Simulation summary

NiIrMnTi (space group P4_2/mmc), in the TiMnIrRu lattice; PET-OMat-S (machine-learned potential); elastic constant C44: 90.79 GPa; Poisson's ratio (Hill average): 0.390; longitudinal speed of sound in a polycrystal: 3.830 km/s; transverse speed of sound in a polycrystal: 1.628 km/s; elastic Debye temperature: 225.9 K
LiSrHfNbO6 (space group F-43m); SOGGA11; lowest optical phonon at the zone centre (negative if imaginary): -157.2 cm⁻¹; mean electronic relative permittivity: 4.880; long-wavelength refractive index (mean over directions): 2.209; birefringence (extraordinary less ordinary index): 0.000
Y8C2BiSb3 (space group Amm2); DFT-HSE06 (remark: doubtful: it includes the strain energy of another functional's geometry); formation energy: -0.93 eV/atom
In2NaAgSe4 (space group I-42m); DFT (LDA) (remark: doubtful: the gap is so narrow that the bands may be inverted); hole mass (harmonic mean over directions): 0.179 m_e
Bi3Ba6N2 (space group I4/mmm), +2% [110] uniaxial strain; DFT-PBEsol; volume: 36.3 Å³/atom
Nb2VSe4Te2 (space group P3m1); r2SCAN+rVV10; formation energy: -0.78 eV/atom
Ba2TiNbO6 (space group P4/mmm), +2.25% shear strain between [100] and [001]; MACE-MPA-0 (machine-learned potential); energy relative to the unstrained cell: 1.856 meV/atom; shear stress: 1.919 GPa
Bi8Ru4PdNi3 (space group P-3m1); PET-OMat-S (machine-learned potential); formation energy: 0.16 eV/atom
RbAg2AuSe2 (space group C2/m); DFT-HSE06; calculated band gap: 2.51 eV
CrTiHf2N4 (space group P2/m); DFT-HSE06; largest spin moment on one atom: 2.517 μB
Cu2CaTe2 (space group P-3m1); LDA+SOC; calculated band gap: 0.75 eV
GeBiTe3 (space group R-3); r2SCAN+D3(BJ); formation energy: -0.19 eV/atom
Mg2RbCsSbP (space group P-3m1); DFT-r2SCAN; volume: 35.5 Å³/atom
AlTiO3 (space group Pnma); WC; net magnetic moment: 0.20 μB/atom
Ag (space group Im-3m), pressurized to 7.5 GPa; r2SCAN-L; density of states within about 0.2 eV of the Fermi level: 0.274 states/eV per atom; mean Fermi velocity: 14.01 10⁵ m/s
Mn6CoNi3 (space group P4mm); MEAM (force field); bulk modulus: 157 GPa